Simulation summary

Crystal & Symmetry & System & Method & Length of the most stretched W–W bond at 28% shear strain [Å] \\
\hline
tungsten & #229 & (001)[100] shear loading, all other σ$_{ij}$ = 0 & DFT-r2SCAN & 3.107 \\